Computed values

Calculations on the tetragonal Pd2CaPAs (100) surface (I4mm) (6.3 Å thick layer) with DFT-r2SCAN yield a surface formation energy of 0.97 J m⁻².
With DFT-HSE06, we obtain for the (101) surface of Ti5Fe4Ga (P4/mmm) (5.7 Å film) (remark: doubtful: it includes the strain energy of another functional's geometry) a surface formation energy of 2.86 J m⁻².
Calculations on the (110) surface of LiScIrSb (F-43m) (11.3 Å film) with r²SCAN+D3(BJ)-ATM yield a surface formation energy of 1.38 J m⁻².
With DFT-PBEsol, we obtain for the tetragonal ZrScMg (001) surface (P4/nmm) (13.4 Å thick layer) a surface formation energy of 1.70 J m⁻².
Calculations on the (001) surface of Zr5S2 (C2/c) (9.6 Å film) with MACE-MPA-0 (machine-learned potential) yield a surface formation energy of 1.40 J m⁻².
With SevenNet-l3i5 (machine-learned potential), we obtain for the trigonal AlNi4Hf2Mg (10-10) surface (P-3m1) (3.6 Å thick layer) a surface formation energy of 2.16 J m⁻².
With DFT-r2SCAN, we obtain for the tetragonal Ga2Rh2Sr (100) surface (I4/mmm) (4.3 Å thick layer) a surface formation energy of 1.39 J m⁻².
Calculations on the tetragonal TlCs2Cl5 (100) surface (I4mm) (11.6 Å thick layer) with r²SCAN+SOC (remark: doubtful: it includes the strain energy of another functional's geometry) yield a surface formation energy of 0.11 J m⁻².
Calculations on the (11-20) surface of SrPtZn (P-6m2) (8.6 Å film) with r²SCAN+rVV10 yield a surface formation energy of 1.09 J m⁻².
With GAM, we obtain for the tetragonal AgLi2AsS4 (100) surface (I-42m) (8.3 Å thick layer) (remark: doubtful: it includes the strain energy of another functional's geometry) a surface formation energy of 0.47 J m⁻².
With r²SCAN+rVV10, we obtain for the θ-Al2O3 (100) surface (22.9 Å thick layer) (remark: doubtful: it includes the strain energy of another functional's geometry) a surface formation energy of 1.01 J m⁻². In the lab, Al2O3 (phase not stated) shows a mean surface energy of 0.905 J/m² (face).
Calculations on the rhombohedral Au6SrGe (11-20) surface (R-3m) (13.7 Å thick layer) with DFT-PBEsol yield a surface formation energy of 0.89 J m⁻².
Calculations on the monoclinic La6Te3SeS2 (010) surface (C2/m) (12.9 Å thick layer) with vdW-DF (remark: doubtful: it includes the strain energy of another functional's geometry) yield a surface formation energy of 0.93 J m⁻².
With vdW-DF3-opt2, we obtain for the hexagonal Al3CuNi2Y3 (10-10) surface (P-62m) (6.0 Å thick layer) (remark: doubtful: it includes the strain energy of another functional's geometry) a surface formation energy of 1.65 J m⁻².
With DFT-PBEsol, we obtain for the hexagonal Al3RhNb2 (10-10) surface (P6_3/mmc) (13.5 Å thick layer) a surface formation energy of 2.06 J m⁻².
Calculations on the rhombohedral Y3Se2 (10-11) surface (R-3c) (11.3 Å thick layer) with DFT-PBEsol yield a surface formation energy of 0.93 J m⁻².
With DFT-r2SCAN, we obtain for the (101) surface of Au2SiTe4 (I-42m) (15.6 Å film) a surface formation energy of 0.21 J m⁻².
Calculations on the (100) surface of KLiMgO2 (C2/m) (9.3 Å film) with DFT-PBEsol yield a surface formation energy of 0.76 J m⁻².
With DFT-HSE06, we obtain for the tetragonal FeSrBa2O6 (100) surface (I4/m) (11.8 Å thick layer) (remark: doubtful: it includes the strain energy of another functional's geometry) a surface formation energy of 0.75 J m⁻².
With DFT-HSE06, we obtain for the monoclinic HgCd2Mg2S5 (010) surface (Cm) (8.2 Å thick layer) a surface formation energy of 0.44 J m⁻².
With r²SCAN+SOC, we obtain for the rhombohedral PbMgF6 (11-20) surface (R-3) (13.3 Å thick layer) (remark: doubtful: it includes the strain energy of another functional's geometry) a surface formation energy of 0.73 J m⁻².
Calculations on the tetragonal Zn4Pd5Ta (110) surface (P4/mmm) (8.0 Å thick layer) with DFT-HSE06 (remark: doubtful: it includes the strain energy of another functional's geometry) yield a surface formation energy of 1.63 J m⁻².
With DFT (LDA), we obtain for the trigonal Zn2TlCsSb2 (11-20) surface (P-3m1) (9.0 Å thick layer) (remark: doubtful: it includes the strain energy of another functional's geometry) a surface formation energy of 0.43 J m⁻².
With PET-OMAD-S (machine-learned potential), we obtain for the monoclinic SnZnCu2SeTe3 (010) surface (Cm) (8.5 Å thick layer) a surface formation energy of 0.42 J m⁻².